{"formula": "Cs4K2BiAs", "sg": "#187", "xc": "r2SCAN+rVV10", "E_hull [meV atom⁻¹]": 17, "E_coh [eV/atom]": 1.82, "volumetric mass density [g/cm3]": 3.92, "formation energy E_f calculated with spin–orbit coupling (SOC) [eV/atom]": -0.494}